First-principles data

Formula & Symmetry & Method & V/N [Å³ per atom] \\
\hline
tetragonal CaIF & P4/nmm & DFT (r2SCAN) & 24.9 \\